First-principles data

formula	symmetry	system	functional	remark	segregation energy to the dislocation with E_F at VBM + 0.08 eV, sign chosen so that positive means attraction [eV]	segregation energy to the dislocation with E_F at VBM + 0.59 eV, sign chosen so that positive means attraction [eV]
silicon	#227	Mo_i at the 90° Shockley partial, Burgers vector 1/6⟨112⟩, line along ⟨110⟩, glide plane (111), core structure: glide set, with the single-period reconstruction, one defect per 15.4 Å of line	r²SCAN	this method missed its lab check; the clean core has a lower form, which was corrected for	0.58	0.58